Nb<sub>2</sub>Au<sub>3</sub> intermetallic (space group I4/mmm) was studied in PBEsol, where its bulk modulus equals 193 GPa.
Within HSE06, beta-tridymite SiO2 (space group P63/mmc) is found to have a mean electron mass of 0.60 m_e. In experiments on SiO2 (amorphous), the electron mass is 0.5 m_e (film, tunnelling effective mass, thermally grown thin oxide, Fowler-Nordheim tunnelling).
Sc<sub>4</sub>PS<sub>2</sub> (space group Cmcm) was studied in PBEsol, where its volume equals 18 Å³/atom.
Cadmium at the silver position (Cd<sub>Ag</sub>) in cesium potassium silver antimonide (Cs<sub>3</sub>K<sub>2</sub>AgSb<sub>2</sub>) (space group R-3m) (on 1 of 4 sublattice sites) was studied in PBEsol, where its calculated widest gap near the Fermi level equals 0.922 eV and its calculated gap between filled and empty levels equals 0.000 eV.
Within PET-MAD-S 1.6 (machine-learned potential), a neutral lead interstitial (Pb<sub>i</sub>) in ordered PbSe<sub>0.5</sub>Te<sub>0.5</sub> (space group Pmmn) (pure-element reservoirs, 32-atom supercell) is found to have a defect formation energy of 1.9 eV.
Within PBEsol, Mn2Pd4SnSb (space group R-3m) is found to have a density of states within about 0.4 eV of the Fermi level of 0.483 states/eV per atom, a spin polarisation near the Fermi level of -14.83 % and a largest spin moment on one atom of 3.972 μB.
Within vdW-DF2, lanthanum cobalt silicide (La<sub>2</sub>CoSi) (space group R3m) is found to have a density of states within about 0.4 eV of the Fermi level of 1.155 states/eV per atom.
The (100) surface plane of AuAg<sub>2</sub>In intermetallic (space group I4/mmm) (slab thickness = 4.1 Å) was studied in HSE06 (remark: doubtful), where its density of states within about 0.2 eV of the Fermi level equals 0.201 states/eV per atom.
The (010) surface of Ag2In2GeO6 (space group C2/m) (9.5 Å film) was studied in HSE06, where its calculated smallest direct gap equals 1.803 eV.
Within HSE06, a neutral vacancy on the zinc sublattice (V<sub>Zn</sub>) in Sc<sub>4</sub>IrPt<sub>2</sub>Zn intermetallic (space group R-3m) (32-atom host supercell) is found to have a density of states within about 0.4 eV of the Fermi level of 0.350 states/eV per atom.
Within HSE06, lead at the aluminum position (Pb<sub>Al</sub>) in magnesium vanadium aluminum carbide (MgV<sub>4</sub>AlC<sub>2</sub>) (space group P-6m2) (on 1 of 4 sublattice sites) is found to have a substitution energy of 1.7 eV.
AlB2-type TiB2 (space group P6/mmm) was studied in revTPSS, where its density of states within about 0.4 eV of the Fermi level equals 0.136 states/eV per atom.